With PBE+D3(BJ), we obtain for ordered AlSe0.75S0.25 (P3m1) (with the lattice vectors of Ga4Se3S) a mean distance to the nearest neighbour of 2.427 Å and a mean distance from the Al site to its 4 nearest neighbours of 2.459 Å.